When the (100) facet of TaPd (P4/nmm) (4.9 Å film) is calculated with rVV10 (remark: doubtful: it includes the strain energy of another functional's geometry), the surface energy γ is 2.60 J m-2.